Calculated properties

crystal & symmetry & system & theory & K0 [GPa] \\
\hline
MgIrSn2 & Cmcm & - & PET-OMat-S (machine-learned potential) & 92 \\
V3NiN & Pm-3m & - & GGA-PBEsol & 251 \\
InGa4Al2N7 & R3m, rhombohedral & - & MACE-MPA-0 (machine-learned potential) & 161 \\
CaGeS2 & Fd-3m, cubic & - & vdW-DF3-opt2 & 64 \\
SbInO3 & Pnma, orthorhombic & - & SevenNet-l3i5 (machine-learned potential) & 110 \\
KNaCdSnS4 & I-4 & - & PET-OMat-S (machine-learned potential) & 23 \\
Nb3TiC2Sn2 & P3m1, trigonal & - & GGA-PBEsol & 163 \\
Ni2CoCuIn8 & P422, tetragonal & - & PET-OMat-S (machine-learned potential) & 62 \\
Ni2PbGa2 & P6_3/mmc, hexagonal & - & HSE06 hybrid DFT & 105 \\
SnTe2 & I4/mcm & on the lattice of PbTe2 & DFT-LDA & 39 \\
YInCu2Te4 & P2/m, monoclinic & - & MACE-MPA-0+D3(BJ) (machine-learned potential) & 43 \\
ScY6GaN8 & P3m1 & - & SevenNet-0+D3(BJ) (machine-learned potential) & 138 \\
W2Ru4IrPt & C2, monoclinic & C2 site ordering & PET-MAD-S 1.6 (machine-learned potential) & 271 \\
Ge6Se5Te & C2/m & - & MACE-MPA-0 (machine-learned potential) & 33 \\
FeCo4Sn5 & P4/mmm, tetragonal & - & SevenNet-l3i5 (machine-learned potential) & 104 \\
Cr3Cu & Cmmm, orthorhombic & - & r2SCAN meta-GGA & 241 \\